Calculated properties

Crystal & Symmetry & Case & Method & Remark & Result \\
\hline
strontium-doped TiO$_2$ anatase with interstitial hydrogen (1 Sr in place of Ti and 2 H_int in 8 formula units) & - & most stable of the configurations tested, unstressed, P2 space group, axes in the ideal anatase setting with a ≤ b & PBEsol on r2SCAN+rVV10 geometries & this method missed its lab check & a-axis high-frequency permittivity ε$_∞$ 5.82; high-frequency dielectric constant along b 5.82; optical dielectric constant along the c axis 5.34 \\
amorphous In-Ga-Zn-O (In:Ga:Zn = 1:2:1) & - & Ga atom (bonded to 5 O; 4.00 Å from the defect) at interstitial H (charge +1; as a hydroxyl; nearest metals Ga at 2.3 Å, Zn at 2.4 Å, Ga at 2.5 Å, Zn at 2.7 Å and Ga at 2.9 Å) & HSE06 on r2SCAN geometries & such values missed their lab check; a learned potential made the glass & ⁷¹Ga C_Q 13.1 MHz \\
amorphous Ga-Zn-O with Ga:Zn = 1:2 & - & O atom (bonded to 4 Zn at 1.94 to 2.03 Å), pristine, quenched model 2 & r2SCAN meta-GGA & such values missed their lab check; a learned potential made the glass & nuclear quadrupole coupling constant C_Q of ¹⁷O -1.97 MHz; asymmetry parameter η of the electric field gradient tensor 0.74 \\
cubic CoSi & P2$_1$3 & freestanding [100]-oriented nanowire, 0.43 nm in diameter,, modeled as a periodic Co$_3$Si$_3$ cell of 6 atoms & RPBE on rescaled r2SCAN geometries & not checked against measurements; partly reconstructed from the ideal cut & energy per atom relative to the bulk crystal at 0 K 1.276 eV atom⁻¹; energy relative to bulk, normalised to the nominal surface area (T = 0 K) 2.01 J/m² \\
polar orthorhombic (Pca21) ZrO2 with Nb on 3.12% of the cation sites and N on 1.56% of the anion sites & - & stress-free, one quasi-random Zr31NbO63N cell, uniform polarization reversal through the tetragonal structure & DFT-LDA & not checked against measurements & polarization switching barrier 38.3 meV per formula unit; end-point energy difference of the switching path (final minus initial) at fixed dopant arrangement -0.8 meV per formula unit; ferroelectric polarization P$_s$ along c, half of the total reversal 2P_s 56.3 μC/cm² \\
the gas-phase ion-pair formation e⁻ + WO2F2 → WO2F⁺ + F⁻ + e⁻ & - & - & ωB97M-V//ωB97X-D3(BJ) & not checked against measurements & thermochemical reaction threshold ΔE(0 K) 12.56 eV \\
amorphous SiO$_2$ film surface with an areal OH density of 4.1/nm² & - & (cyclopentadienyl)tris(dimethylamido)hafnium adsorbed on a full inhibitor layer of acetic acid (bound by AcOH + OH* → C2H3O2* + H2O; 3.4 per nm²), surface cell area 1.45 nm² & optB88-vdW//r2SCAN+rVV10 & not checked against measurements; one patch of a glass that a learned potential made; the slab has a lower form & ΔE$_{ads}$ for the molecularly adsorbed state (negative = stable) -1.02 eV \\
pair of neutral Co and Rh atoms in vacuum & - & lowest state found, impact parameter b = 0, vs. E$_{cm}$ & scalar-relativistic r2SCAN & not checked against measurements & apsis of the collision at 1000 eV 0.603 angstrom; apsis of the collision at 3000 eV 0.428 angstrom \\
O at the coincidence interface of Ir(111) with N-terminated TiN(111) & - & one solute atom per 1.02 nm², matched at 16:13 surface cells, rotated by 13.9°, TiN strained by 0.8% and 0.8% & r2SCAN meta-GGA & this method missed its lab check; an idealized interface, with no sites tried inside the TiN & change in Griffith work of interfacial separation per solute atom (Rice-Wang, negative if embrittling), solute on the iridium fracture surface -2.33 eV; segregation-induced change in ideal work of fracture per unit area, solute ending up on the Ir fracture surface -0.36 J/m² \\
monoclinic HfO2 & P21/c & Al on Hf's site next to N on O's site, charge +3, spin 1/2, on the O site with 3 Hf at a mean 2.08 Å, about C1 symmetry, nucleus: Hf with 7 O at 2.02 to 2.38 Å, 3.36 Å from the atom with the most spin & HSE06 hybrid DFT & - & spin-up minus spin-down electron count in the atom's Voronoi cell 0.004 electrons; d-projected spin magnetization within the atom's PAW sphere 0.003 electrons \\
gaseous B(NH3) & - & name: ammineboron & r2SCAN-D4//ωB97X-D3(BJ) & not checked against measurements & anion VDE (anion is a weakly bound complex of fragments) 1.71 eV \\
Si & Fd-3m & inclusion of four hexagonally stacked layers on (111), both faces together, repeated every 50 Å & HSE06 on r2SCAN geometries & not checked against measurements & calculated bandgap of the fault-free crystal 1.139 eV \\
formation of cyclo[C(CH$_2$CH$_2$)CHCHCHCH]* and H* from adsorbed C5H4Et on Ru(10$\bar{1}$1) & - & - & r2SCAN+rVV10//rev-vdW-DF2 & the same calculation in rev-vdW-DF2 missed its lab check & forward activation barrier from the adsorbed reactant 0.47 eV \\
the gas-phase reaction SiMe3(OMe) + HF → SiMe3F + MeOH & - & - & r2SCAN-D4//PBE0-D3(BJ) & not checked against measurements; the barrier from the reactants' complex may be much higher & enthalpy of activation at 298 K (one step, relative to separated reactants) 59.9 kJ mol⁻¹ \\
reaction CHNH* → CNH* + H* on Si-terminated ZrSi2(021) (axes c < a < b) & - & - & optB88-vdW//rev-vdW-DF2 & not checked against measurements & ΔE of reaction with adsorbates at infinite separation 0.30 eV \\
amorphous Ta2O5 & - & one H2O molecule, at one cell's bottleneck, in a ring of 6 Ta and 6 O atoms, centred 2.34 Å from the nearest atom of the undisturbed glass, closest contact H to O 1.69 Å, at the transition state & r2SCAN+rVV10 & a learned potential made the glass; for the intact gas, which may also react with the glass & QTAIM charge of the molecule -0.03 e; length of the molecule's longest bond 0.976 angstrom; max. glass-atom displacement 0.21 angstrom; ΔE$_{strain}$ of the amorphous host 0.31 eV \\
Si (Fd-3m) with B on 0.463% of the Si sites (2.3×10²⁰ cm⁻³) & - & periodic array of neutral dopants, at the undoped r2SCAN lattice, no spin-orbit coupling & r2SCAN meta-GGA & not checked against measurements & calculated band gap E$_g$ of the undoped host 0.779 eV \\
V_O in amorphous In-Ga-O (In:Ga = 1:5 at. ratio) & - & sample #3 (180 atoms), Fermi level at the CBM, relative to ½O$_2$ & r2SCAN meta-GGA & a learned potential made the glass; not checked against measurements; corrected for the glass's own relaxation & formation energy of the most stable site plus percolation barrier for migration, charge +2 4.07 eV \\
c-CH$_2$CH$_2$CHCHCH on CoSi$_2$(110) with mixed Co/Si termination & - & - & rev-vdW-DF2 & this method missed its lab check & formation energy referenced to gas-phase CH$_4$ and H$_2$ 4.21 eV \\
a shorted capacitor of tetragonal (P4mm) KNbO3 (001) between Al(001) electrodes & - & 16 cation planes thick, ending in NbO2 below and KO above, fcc Al strained to fit the film, abrupt single-domain model & r2SCAN+rVV10 & not checked against measurements; an electrode reconstructed & E$_{up}$ − E$_{down}$ per unit area 0.03 J/m² \\
reaction Al(N(CH3)2)* + H* → Al* + HN(CH3)2* on Al-terminated θ-CuAl2(001) & - & - & r2SCAN+rVV10//rev-vdW-DF2 & the same calculation in rev-vdW-DF2 missed its lab check; the saddle is only one stage's, and another may be higher; DFT didn't follow the whole path & activation energy relative to the separately adsorbed reactants 1.31 eV \\
sulfur interstitial embedded in the layer of an unsupported 1T-HfS$_2$ monolayer & - & - & HSE06 hybrid DFT & the same atoms are lower as another defect; such sites, shapes and spins missed their lab check & total spin magnetisation (q = 0) 0.0 μ_B \\
amorphous Ga-Zn-O with Ga:Zn = 5:1 & - & O atom (bonded to 3 Ga at 1.84 to 1.95 Å), pristine, quenched model 2 & LAK on r2SCAN geometries & such values missed their lab check; a learned potential made the glass & nuclear quadrupole coupling constant C_Q of ¹⁷O 3.87 MHz \\
Mo deposition on an Mo(321) substrate by thermal ALD with sequential exposures to Mo(CO)6 and then N2H4 & - & doses: 10 Pa for 2 s then 100 Pa for 10 s, with 5 s purges & a mean-field microkinetic model on optB88-vdW//rev-vdW-DF2 (worse than guessing on published processes) & this model missed its lab check; every site acts as a step edge in the model; the model has no sink for the precursor's carbon, so any that stays limits growth; saturation is unsure, as dense layers rebuild the surface; no growth of Mo, with solid C favoured; that may be false, as this functional puts deposition too far uphill; the precursor alone deposits more if its residues can form a compound; a gap in growth may be false, as a full layer can jam in the model & net Mo gain per ALD cycle at a substrate temperature of 200 °C 0.00 atoms/nm² \\